{"compound": "Te2Se", "space_group": "C2", "system": "(100) surface, 7.2 Å film", "method": "PBE+D3", "electron affinity [eV]": 4.0}
{"compound": "monoclinic Mo3W2Nb", "space_group": "C2/m, #12", "system": "(100) facet, 4.7 Å thick film", "method": "GGA-PBEsol", "calculated band gap [eV]": 0.0}